Computed values

DD-PBE0 run on interstitial H in amorphous In-Ga-Zn oxide (In:Ga:Zn = 1:3:6), Fermi level at the conduction band minimum, against ½H2 (remark: a learned potential made the glass; not checked against measurements) finished: σ(E_f) at the most stable site across samples, q = +1 = 0.12 eV, standard deviation of the per-sample minimum formation energy over sites for q = -1 (non-hydride configurations excluded at q = -1) = 0.35 eV
r2SCAN run on low-density a-InGaZnO4 containing one V_O, ρ = 5.24 g cm⁻³, E_F = E_CBM, μ = ½E(O2) (remark: a learned potential made the glass; not checked against measurements) finished: σ(E_f) at the most stable site across samples, q = +2 = 0.26 eV, σ(E_f) at the most stable site across samples, q = 0 = 0.15 eV
DD-PBE0 run on an O vacancy in amorphous In2O3, Fermi level at the conduction band minimum, against ½O2 (remark: a learned potential made the glass; not checked against measurements) finished: σ(E_f) at the most stable site across samples, q = +2 = 0.17 eV, σ(E_f) at the most stable site across samples, q = 0 = 0.18 eV
HISS run on O-site vacancy in 1:5 In:Ga amorphous oxide (cation atomic ratio), E_F = E_CBM, μ = ½E(O2) (remark: a learned potential made the glass; not checked against measurements) finished: σ(E_f) at the most stable site across samples, q = +2 = 0.18 eV, σ(E_f) at the most stable site across samples, q = 0 = 0.27 eV
r2SCAN run on an O vacancy in amorphous In-Ga-Zn oxide (In:Ga:Zn = 3:2:1), Fermi level at the conduction band minimum, against ½O2 (remark: a learned potential made the glass; not checked against measurements) finished: σ(E_f) at the most stable site across samples, q = +2 = 0.24 eV, σ(E_f) at the most stable site across samples, q = 0 = 0.35 eV
HSE06 run on H interstitial in amorphous In-Zn-O (In:Zn = 1:1), E_F = E_CBM, μ = ½E(H2) (remark: a learned potential made the glass; not checked against measurements) finished: σ(E_f) at the most stable site across samples, q = +1 = 0.13 eV, standard deviation of the per-sample minimum formation energy over sites for q = -1 (non-hydride configurations excluded at q = -1) = 0.21 eV
HSE06 (relaxed in HSE06) run on interstitial hydrogen in amorphous indium gallium zinc oxide (In:Ga:Zn = 10:1:1), E_F = E_CBM, μ = ½E(H2) (remark: a learned potential made the glass; not checked against measurements) finished: σ(E_f) at the most stable site across samples, q = +1 = 0.11 eV, standard deviation of the per-sample minimum formation energy over sites for q = -1 (non-hydride configurations excluded at q = -1) = 0.16 eV
HSE06 (relaxed in HSE06) run on interstitial hydrogen in amorphous indium gallium zinc oxide (In:Ga:Zn = 5:1:6), E_F = E_CBM, μ = ½E(H2) (remark: a learned potential made the glass; not checked against measurements) finished: σ(E_f) at the most stable site across samples, q = +1 = 0.15 eV, standard deviation of the per-sample minimum formation energy over sites for q = -1 (non-hydride configurations excluded at q = -1) = 0.22 eV
HISS run on O-vacancy defect in a-In-Ga-Zn-O of metal composition In:Ga:Zn = 4:2:3 (atomic), E_F = E_CBM, μ = ½E(O2) (remark: a learned potential made the glass; not checked against measurements) finished: σ(E_f) at the most stable site across samples, q = +2 = 0.17 eV, σ(E_f) at the most stable site across samples, q = 0 = 0.30 eV
HSE06 run on O-vacancy defect in a-In-Ga-Zn-O of metal composition In:Ga:Zn = 1:3:2 (atomic), E_F = E_CBM, μ = ½E(O2) (remark: a learned potential made the glass; not checked against measurements) finished: σ(E_f) at the most stable site across samples, q = +2 = 0.26 eV, σ(E_f) at the most stable site across samples, q = 0 = 0.23 eV
DD-PBE0 run on O-site vacancy in 1:2 Ga:Zn amorphous oxide (cation atomic ratio), E_F = E_CBM, μ = ½E(O2) (remark: a learned potential made the glass; not checked against measurements) finished: σ(E_f) at the most stable site across samples, q = +2 = 0.33 eV, σ(E_f) at the most stable site across samples, q = 0 = 0.11 eV
HISS run on interstitial H in amorphous In-Ga oxide (In:Ga = 1:1), Fermi level at the conduction band minimum, against ½H2 (remark: a learned potential made the glass; not checked against measurements) finished: σ(E_f) at the most stable site across samples, q = +1 = 0.15 eV, standard deviation of the per-sample minimum formation energy over sites for q = -1 (non-hydride configurations excluded at q = -1) = 0.16 eV
HSE06 (relaxed in HSE06) run on interstitial hydrogen in amorphous indium gallium zinc oxide (In:Ga:Zn = 1:2:1), E_F = E_CBM, μ = ½E(H2) (remark: a learned potential made the glass; not checked against measurements) finished: σ(E_f) at the most stable site across samples, q = +1 = 0.18 eV, standard deviation of the per-sample minimum formation energy over sites for q = -1 (non-hydride configurations excluded at q = -1) = 0.32 eV
HSE06 run on interstitial H in amorphous In-Zn oxide (In:Zn = 1:2), Fermi level at the conduction band minimum, against ½H2 (remark: a learned potential made the glass; not checked against measurements) finished: σ(E_f) at the most stable site across samples, q = +1 = 0.14 eV, standard deviation of the per-sample minimum formation energy over sites for q = -1 (non-hydride configurations excluded at q = -1) = 0.12 eV
HSE06 run on H interstitial in amorphous In-Ga-O (In:Ga = 2:1), E_F = E_CBM, μ = ½E(H2) (remark: a learned potential made the glass; not checked against measurements) finished: σ(E_f) at the most stable site across samples, q = +1 = 0.13 eV, standard deviation of the per-sample minimum formation energy over sites for q = -1 (non-hydride configurations excluded at q = -1) = 0.21 eV
HSE06 run on interstitial hydrogen in amorphous indium gallium zinc oxide (In:Ga:Zn = 2:1:1), E_F = E_CBM, μ = ½E(H2) (remark: a learned potential made the glass; not checked against measurements) finished: σ(E_f) at the most stable site across samples, q = +1 = 0.15 eV, standard deviation of the per-sample minimum formation energy over sites for q = -1 (non-hydride configurations excluded at q = -1) = 0.15 eV
HSE06 run on an O vacancy in amorphous In-Zn oxide (In:Zn = 2:1), Fermi level at the conduction band minimum, against ½O2 (remark: a learned potential made the glass; not checked against measurements) finished: σ(E_f) at the most stable site across samples, q = +2 = 0.18 eV, σ(E_f) at the most stable site across samples, q = 0 = 0.18 eV
HISS run on O-site vacancy in 1:5 In:Zn amorphous oxide (cation atomic ratio), E_F = E_CBM, μ = ½E(O2) (remark: a learned potential made the glass; not checked against measurements) finished: σ(E_f) at the most stable site across samples, q = +2 = 0.26 eV, σ(E_f) at the most stable site across samples, q = 0 = 0.23 eV
DD-PBE0 run on an O vacancy in amorphous In-Ga-Zn oxide (In:Ga:Zn = 1:1:4), Fermi level at the conduction band minimum, against ½O2 (remark: a learned potential made the glass; not checked against measurements) finished: σ(E_f) at the most stable site across samples, q = +2 = 0.17 eV, σ(E_f) at the most stable site across samples, q = 0 = 0.20 eV
DD-PBE0 run on an O vacancy in amorphous Ga-Zn oxide (Ga:Zn = 5:1), Fermi level at the conduction band minimum, against ½O2 (remark: a learned potential made the glass; not checked against measurements) finished: σ(E_f) at the most stable site across samples, q = +2 = 0.26 eV, σ(E_f) at the most stable site across samples, q = 0 = 0.18 eV
HSE06 run on an O vacancy in amorphous In-Ga oxide (In:Ga = 1:2), Fermi level at the conduction band minimum, against ½O2 (remark: a learned potential made the glass; not checked against measurements) finished: σ(E_f) at the most stable site across samples, q = +2 = 0.23 eV, σ(E_f) at the most stable site across samples, q = 0 = 0.17 eV
HSE06 run on interstitial hydrogen in amorphous indium gallium zinc oxide (In:Ga:Zn = 2:1:3), E_F = E_CBM, μ = ½E(H2) (remark: a learned potential made the glass; not checked against measurements) finished: σ(E_f) at the most stable site across samples, q = +1 = 0.16 eV, standard deviation of the per-sample minimum formation energy over sites for q = -1 (non-hydride configurations excluded at q = -1) = 0.14 eV
DD-PBE0 run on an O vacancy in amorphous Ga-Zn oxide (Ga:Zn = 2:1), Fermi level at the conduction band minimum, against ½O2 (remark: a learned potential made the glass; not checked against measurements) finished: σ(E_f) at the most stable site across samples, q = +2 = 0.35 eV, σ(E_f) at the most stable site across samples, q = 0 = 0.14 eV